Simulation summary

crystal & symmetry & theory & result \\
\hline
VW2 & Fmmm & DFT (r2SCAN) & V–W nearest-neighbor distance 2.64 angstrom \\
C28H28Br2N2O12 & P-1 & r2SCAN+rVV10 & H–O nearest-neighbor distance 0.98 angstrom; H–N nearest-neighbor distance 1.04 angstrom; C–H nearest-neighbor distance 1.08 angstrom; C–O nearest-neighbor distance 1.22 angstrom; nearest-neighbour C–C distance 1.35 angstrom; C–Br nearest-neighbor distance 1.90 angstrom \\
Cs$_{2}$Cu$_{3}$NiF$_{10}$ & P$\bar{1}$ & r2SCAN+U & Cu–F nearest-neighbor distance 1.86 angstrom; Ni–F nearest-neighbor distance 1.98 angstrom; Cs–F nearest-neighbor distance 2.87 angstrom \\
Ti$_{6}$ON$_{2}$ & P$\bar{3}$1m & DFT (r2SCAN) & Ti–N nearest-neighbor distance 2.09 angstrom; Ti–O nearest-neighbor distance 2.12 angstrom \\
L21 Co$_{2}$TaGa & - & DFT (r2SCAN) & Co–Ga nearest-neighbor distance 2.56 angstrom; Co–Ta nearest-neighbor distance 2.56 angstrom \\
KPSeS$_{2}$ & Immm & r2SCAN+rVV10 & P–S nearest-neighbor distance 1.98 angstrom; P–Se nearest-neighbor distance 2.30 angstrom; K–S nearest-neighbor distance 3.40 angstrom \\
Sc2Pd3In2 & R-3m & DFT (r2SCAN) & Pd–In nearest-neighbor distance 2.71 angstrom; Sc–Pd nearest-neighbor distance 2.72 angstrom \\
Cs$_{2}$Pa$_{2}$NpSe$_{6}$ & C2/m & r2SCAN+rVV10 & Pa–Se nearest-neighbor distance 2.90 angstrom; Np–Se nearest-neighbor distance 2.95 angstrom; Cs–Se nearest-neighbor distance 3.60 angstrom \\
ReGaSi & P4/nmm & DFT (r2SCAN) & Re–Si nearest-neighbor distance 2.53 angstrom; Ga–Si nearest-neighbor distance 2.64 angstrom \\
C17H15NO4 & P-1 & r2SCAN+rVV10 & H–N nearest-neighbor distance 1.02 angstrom; C–H nearest-neighbor distance 1.08 angstrom; C–O nearest-neighbor distance 1.21 angstrom; nearest-neighbour C–C distance 1.37 angstrom \\
CaIrZn3 & Cmcm & DFT (r2SCAN) & nearest-neighbour Zn–Zn distance 2.49 angstrom; Ir–Zn nearest-neighbor distance 2.55 angstrom; Ca–Zn nearest-neighbor distance 2.94 angstrom \\
Ba$_{3}$CrU$_{2}$O$_{9}$ & Cm & r2SCAN+U & Cr–O nearest-neighbor distance 1.99 angstrom; U–O nearest-neighbor distance 2.14 angstrom; Ba–O nearest-neighbor distance 2.94 angstrom \\